DFT results

Sn3Si7 (R3m), -0.8% biaxial strain in the (0001) plane; PET-OMat-S (machine-learned potential); frequency of the lowest Γ-point optical mode (negative values denote imaginary frequencies) 45.15 1/cm
rutile-type IrO2, +2% strain along [001], no Poisson relaxation; DFT (PBEsol); frequency of the lowest Γ-point optical mode (negative values denote imaginary frequencies) 176.9 1/cm
tetradymite-type Sb2SeTe2, biaxial ε∥ = +0.75%, (0001) plane; MACE-MPA-0+D3(BJ) (machine-learned potential); frequency of the lowest Γ-point optical mode (negative values denote imaginary frequencies) 53.59 1/cm
GeSi3 (Pmn2_1, #31), biaxial ε∥ = +1.5%, (001) plane; Tersoff (force field); frequency of the lowest Γ-point optical mode (negative values denote imaginary frequencies) 133.9 1/cm
Li8HfO6 (R-3, #148); DFT (PBEsol); frequency of the lowest Γ-point optical mode (negative values denote imaginary frequencies) 197.9 1/cm; direction-averaged optical dielectric constant 3.373; n_avg (long-wavelength limit, mean over directions) 1.837; birefringence (ne − no) 0.025
In3Ga4AlN8 (Pm, #6); PET-OMat-S (machine-learned potential); frequency of the lowest Γ-point optical mode (negative values denote imaginary frequencies) 75.76 1/cm
MgCo4O5 (R3m, #160); MACE-MPA-0 (machine-learned potential); frequency of the lowest Γ-point optical mode (negative values denote imaginary frequencies) 62.39 1/cm
CdO (P4_2/mnm, #136); PET-OMAD-S (machine-learned potential); frequency of the lowest Γ-point optical mode (negative values denote imaginary frequencies) 29.63 1/cm